Simulation summary

tetragonal TaMnPt2 (space group P4/mmm), neutral Pt-on-Mn antisite (Pt_Mn), 32-atom supercell, referenced to the pure elements
functional: DFT-r2SCAN
defect formation energy: 0.3 eV

rhombohedral LaTlSeTe (11-20) (space group R3m), 8.9 Å thick layer
functional: DFT-HSE06
calculated smallest direct gap: 2.580 eV

La2NiGaSi2 (space group Imm2)
functional: DFT-PBEsol
volume: 21 Å³/atom

trigonal MgPb2SSe2 (space group P3m1)
functional: DFT-HSE06
calculated widest gap near the Fermi level: 0.803 eV
calculated gap between filled and empty levels: 0.803 eV

rhombohedral Al2B2P3Sb (11-20) (space group R3m), 7.3 Å thick layer
functional: DFT-r2SCAN
surface energy: 0.9 J/m2

MnCo (space group Pmma), (100) surface, 7.8 Å film
functional: DFT (LDA)
remark: doubtful: it includes the strain energy of another functional's geometry
surface energy: 3.5 J/m2

CdCl2 (space group R-3m)
functional: DFT (LDA)
remark: doubtful
hole mass (harmonic mean over directions): 1.245 m_e

orthorhombic CsGaH4 (100) (space group Pnma), 14.8 Å thick layer
functional: DFT-r2SCAN
ionization energy: 6.3 eV

AgGa4Al3 (space group P-1), neutral Al vacancy (10-fold site), 32-atom cell
functional: DFT-PBEsol
remark: doubtful: the cells may differ in a second way, such as a distortion that only some of them made, so their differences needn't come from the stated change
largest shift of a host atom: 0.587 Å

Ga3AlAs2Sb2 (space group Pm), neutral Al-on-Sb antisite (next to 4 Ga), 32-atom cell, from the pure elements
functional: SCAN+rVV10
remark: doubtful: it includes the strain energy of another functional's geometry
defect formation energy: 1.5 eV

tetragonal BaRhIrSn2 (space group I-4m2), Ba-site Sr (Sr_Ba), 1/5 substitution
functional: DFT-PBEsol
substitution energy: 0.0 eV

cubic Pd5O8 (space group F-43m)
functional: DFT-PBEsol
shear modulus (Hill average): 29.63 GPa
Young's modulus (Hill average): 82.56 GPa
elastic constant C11: 151.8 GPa
elastic constant C12: 117.8 GPa
elastic constant C44: 42.92 GPa
highest zone-centre vibration of the computed cell: 564.0 cm⁻¹

delafossite CuAlO2 (space group R-3m), Fe substituting for Cu, 25% Fe
functional: MN12-SX
net spin moment of the cell: 3 μB
largest spin moment on one atom: 2.921 μB

rhombohedral KInH (11-20) (space group R-3m), 5.1 Å thick layer
functional: DFT-HSE06
ionization energy: 2.7 eV

tetragonal Ag9Cu (space group P4/mmm)
functional: PET-OMAD-S (machine-learned potential)
lowest optical phonon at the zone centre (negative if imaginary): 38.45 cm⁻¹

Mg2Cd2S3Se (space group Cm), (010) surface, 8.2 Å film
functional: DFT (LDA)
electron affinity: 4.1 eV